Calculated properties

| crystal | space group | theory | net spin moment [Bohr magnetons per atom] |
|---|---|---|---|
| tetragonal Ni6AlSi | P4/mmm, no. 123 | PBEsol | 0.1 |
| tetragonal CoNi8 | I4/mmm, no. 139 | HISS | 0.9 |